* Ca5TiSn4(BO3)10 (space group P-1): r2SCAN + SOC valence-band spin splitting 0.00 meV, spin-splitting parameter α of the valence band 0.00 eV Å, spin-orbit-induced spin splitting in the conduction band 0.00 meV, spin-splitting parameter α of the conduction band 0.00 eV Å
* Bi3CsSe5 (space group #62): r2SCAN+rVV10 shortest Bi–Se bond length 2.78 Å, shortest Cs–Se bond length 3.59 Å
* RuBa3O6 (space group #14): DFT-HSE06 theoretical Eg^dir 1.36 eV
* Cu4Ni2Hf3 (space group #189): DFT-r2SCAN Vzz(Hf) -8.62 ×10²¹ V/m², (Vxx − Vyy)/Vzz at the Hf site 0.50, unsigned quadrupole coupling constant (QCC) of Hf 702 MHz, highest Hf NQR frequency 147 MHz, Vzz(Ni) 5.87 ×10²¹ V/m², (Vxx − Vyy)/Vzz at the Ni site 0.00
* MnPdCuAu (space group I-4m2): DFT-r2SCAN electronic DOS at the Fermi energy 0.24 per eV per atom
* Pt6Pd2NiCa3 (space group #166): DFT-r2SCAN average volume of calcium atoms by Bader partitioning 12.8 Å³, average volume of nickel atoms by Bader partitioning 13.0 Å³, average volume of palladium atoms by Bader partitioning 17.9 Å³, average volume of platinum atoms by Bader partitioning 21.2 Å³
* Li2FeRh3O8 (space group R-3m): r2SCAN+U plasma frequency 0.95 eV, square root of the mean-square Fermi velocity 0.91 ×10⁵ m/s, ρ0λ product 53.9 ×10⁻¹⁶ Ω m², lowest free-carrier plasma energy 0.67 eV, largest intraband plasma frequency 1.06 eV, resistivity–mean free path product along the best axis 43.4 ×10⁻¹⁶ Ω m²
* RbMgSbS3 (space group P21/m): r2SCAN+rVV10 shortest Mg–S bond length 2.42 Å, shortest Sb–S bond length 2.44 Å, shortest Rb–S bond length 3.33 Å
* MgNiRhSb (space group F-43m): DFT-r2SCAN volume per atom 15 Å³ per atom
* BaGeSe3 (space group #12): r2SCAN+rVV10 volume per atom 29 Å³ per atom
* Tc2Ba3O9 (space group #166): DFT-HSE06 theoretical band gap 0.4 eV
* AlGaSr2Se5 (space group #36): r2SCAN+rVV10 electron effective mass 0.38 mₑ
* Rb2CrSnF6 (space group C2/m): r2SCAN+U electron effective mass along the c axis 2.2 mₑ, electron m* (∥ b) 2.4 mₑ, effective mass of electrons normal to the (100) plane 13 mₑ
* Cu5Sn (space group C2/m): DFT-r2SCAN ρλ figure of merit along the worst transport axis 8.96 ×10⁻¹⁶ Ω m²
* Y10SiSb5 (space group #26): r2SCAN+rVV10 electronic DOS at the Fermi energy 0.68 per eV per atom
* PbGd2At2 (space group #164): DFT-HSE06 theoretical band gap 0.3 eV
* WTi3B4 (space group #6): DFT-r2SCAN NN B–B separation 1.82 Å, shortest Ti–B bond length 2.32 Å, shortest W–B bond length 2.32 Å
* Mg4CaSi2 (space group #136): DFT-r2SCAN volume per atom 22 Å³ per atom
* PtNi6Sb (space group #187): DFT-r2SCAN interband ε2 at 0.5 eV 106, interband ε2 at 0.75 eV 70, interband ε2 at 1 eV 49, interband ε2 at 1.25 eV 38, interband ε2 at 1.5 eV 31, interband ε2 at 2 eV 22
* Ru4ThSb12 (space group #204): DFT-r2SCAN Vzz(Th) 0.00 ×10²¹ V/m², Vzz(Ru) 4.92 ×10²¹ V/m², (Vxx − Vyy)/Vzz at the Ru site 0.00, unsigned quadrupole coupling constant (QCC) of Ru 54.7 MHz, highest Ru NQR frequency 16.4 MHz, Vzz(Sb) -19.9 ×10²¹ V/m²
* Cr2ScK3S6 (space group #12): DFT-r2SCAN saturation magnetisation μ_0M_s 0.27 T
* Co3PdSb8 (space group P2/m): DFT-r2SCAN CIE L* 78, a* coordinate in CIELAB color space -1, color parameter b* -2, chroma C* 2
* Rh2La2Ca3 (space group #12): DFT-r2SCAN elastic constant C44 17.8 GPa, elastic constant C55 14.9 GPa, elastic constant C66 17.4 GPa, elastic constant C15 -2.5 GPa, elastic constant C25 -2.7 GPa, elastic constant C35 -0.7 GPa
* TiZr2As2 (space group #127): DFT-r2SCAN Re(ε) at 633 nm 3.7, ε″(633 nm) 16
* Pt6Ba2GeAs (space group #166): DFT-r2SCAN plasma frequency 3.41 eV, square root of the mean-square Fermi velocity 4.92 ×10⁵ m/s, ρ0λ product 22.3 ×10⁻¹⁶ Ω m², lowest free-carrier plasma energy 2.24 eV, largest intraband plasma frequency 3.87 eV, resistivity–mean free path product along the best axis 17.6 ×10⁻¹⁶ Ω m²
* CsCl-type LiHg (space group Pm-3m): DFT-r2SCAN N(EF) with SOC 0.29 per eV per atom
* NiTi10Sb5 (space group #97): DFT-r2SCAN CIE L* 72, a* coordinate in CIELAB color space 2, color parameter b* 2, chroma C* 3
* MnHgNa2Cl6 (space group #14): r2SCAN+U shortest Mn–Cl bond length 2.51 Å, shortest Hg–Cl bond length 2.64 Å, shortest Na–Cl bond length 2.79 Å
* Re2RbCs3O8 (space group #12): DFT-r2SCAN Vzz(Rb) -5.26 ×10²¹ V/m², (Vxx − Vyy)/Vzz at the Rb site 0.43, unsigned quadrupole coupling constant (QCC) of Rb 17.0 MHz, highest Rb NQR frequency 8.74 MHz, Vzz(Re) -7.92 ×10²¹ V/m², (Vxx − Vyy)/Vzz at the Re site 0.77
* Mg3IrSi3 (space group C2/m): DFT-r2SCAN interband ε2 at 3 eV 18, interband ε2 at 5 eV 8.4
* GaAgIBr3 (space group #1): r2SCAN+rVV10 bulk-to-shear modulus ratio 2.73, vl 2.04 km s⁻¹, transverse elastic wave velocity vt 1.01 km s⁻¹, Debye-averaged speed of sound 1.14 km s⁻¹, Debye temperature 106 K, κ_min 0.22 W/(m·K)
* SnRuNiSc (space group #216): DFT-r2SCAN plasma frequency 3.73 eV, square root of the mean-square Fermi velocity 4.83 ×10⁵ m/s, ρ0λ product 18.3 ×10⁻¹⁶ Ω m², spin polarization of the current 91 %